Calculations on LaNi2As2 [I4/mmm, No. 139] with r2SCAN yield a La 5d partial density of states at the Fermi level per eV per La atom of 0.39, a La 4f partial density of states at the Fermi level per eV per La atom of 0.12, a Ni 3d partial density of states at the Fermi level per eV per Ni atom of 0.53, an As 4s partial density of states at the Fermi level per eV per As atom of 0.039 and an As 4p partial density of states at the Fermi level per eV per As atom of 0.33.

Calculations on La6InSi2 [Immm, No. 71] with r2SCAN yield a number of electrons in occupied 5p states per In atom of 2.3, a band center ε_5p − EF of occupied In states of -1.14 eV, a number of electrons in occupied 3p states per Si atom of 2.8 and a band center ε_3p − EF of occupied Si states of -2.14 eV.

With r²SCAN+rVV10, we obtain for C8H15FN6O4S [P-1] an average Bader volume per C atom of 7.2 Å3, an average Bader volume per H atom of 4.1 Å3, an average Bader volume per O atom of 17.0 Å3, an average Bader volume per N atom of 15.3 Å3, an average Bader volume per S atom of 16.7 Å3 and an average Bader volume per F atom of 16.6 Å3.

Calculations on Y2NiIr4Ge3 [P-4m2, No. 115] with r2SCAN yield a number of electrons in occupied 4s states per Ge atom of 1.4, a band center ε_4s − EF of occupied Ge states of -9.88 eV, a number of electrons in occupied 4p states per Ge atom of 2.9 and a band center ε_4p − EF of occupied Ge states of -4.37 eV.

Calculations on Cs2NaFe(CN)6 (dicesium sodium ferricyanide) [P21/c, No. 14] with r2SCAN yield a C–N nearest-neighbor distance of 1.16 Å, a Fe–C nearest-neighbor distance of 1.91 Å, a Na–N nearest-neighbor distance of 2.46 Å and a Cs–N nearest-neighbor distance of 3.30 Å.

With r2SCAN, we obtain for Mg8Rh2Ir [C2/m, No. 12] an unscreened free-carrier plasma energy ħω_p of 4.62 eV, a minimum principal-axis bare plasma energy ħω_p,min of 4.19 eV, an energy of the lowest plasmon mode of 13.25 eV, a Q_LSP (−ε′/ε″) at 633 nm of 0.33, a fraction of incident sunlight absorbed by an opaque specimen of 40 % and a T_vis of a 10 nm film of 31 %.

With r²SCAN+rVV10 shifted to the HSE06 gap, we obtain for PuICl6 [C2/m, No. 12] a refractive index n (λ → ∞) of 2.23, an electronic contribution to the dielectric constant of 4.97, a refractive index at a wavelength of 589 nm of 2.38, a long-wavelength birefringence of 0.184, a birefringence at 589 nm of 0.755 and a lowest photon energy with direct absorption coefficient α_dir ≥ 1 μm⁻¹ of 0.88 eV.

With r2SCAN, we obtain for the Mössbauer signal from 119Sn nuclei in Y5SnGe2 [I4/mcm, No. 140] a Sn isomer shift relative to CaSnO3 or SnO2 of 1.70 mm/s, a Sn quadrupole splitting of 0.08 mm/s, an electric field gradient (EFG) Vzz at tin nuclei of -0.91 ×10²¹ V/m² and a ηQ(Sn) of 0.00.

Calculations on Ag4Te [I4/m, No. 87] with r2SCAN yield a second-order elastic constant C11 of 102 GPa, a second-order elastic constant C12 of 55.3 GPa, a second-order elastic constant C13 of 62.4 GPa, a second-order elastic constant C33 of 104 GPa, a second-order elastic constant C44 of 19.3 GPa and a second-order elastic constant C66 of 0.2 GPa.

Calculations on ScZrPd2 [Cmcm, No. 63] with r2SCAN yield an electric field gradient (EFG) Vzz at scandium nuclei of -0.59 ×10²¹ V/m², a ηQ(Sc) of 0.15, a Sc NQCC (absolute value) of 3.14 MHz, a highest pure quadrupole resonance frequency of scandium of 0.670 MHz, an electric field gradient (EFG) Vzz at zirconium nuclei of -1.32 ×10²¹ V/m² and a ηQ(Zr) of 0.60.

Calculations on Fr2GeAs2 [Ibam, No. 72] with r²SCAN+rVV10 yield an electric field gradient (EFG) Vzz at francium nuclei of 15.5 ×10²¹ V/m², a ηQ(Fr) of 0.89, an electric field gradient (EFG) Vzz at germanium nuclei of -0.96 ×10²¹ V/m², a ηQ(Ge) of 0.57, a Ge NQCC (absolute value) of 4.55 MHz and a highest pure quadrupole resonance frequency of germanium of 0.739 MHz.

With r2SCAN, we obtain for Pb2B2S5 [P41212, No. 92] a second-order elastic constant C11 of 76.4 GPa, a second-order elastic constant C12 of 32.3 GPa, a second-order elastic constant C13 of 24.1 GPa, a second-order elastic constant C33 of 64.1 GPa, a second-order elastic constant C44 of 15.0 GPa and a second-order elastic constant C66 of 22.5 GPa.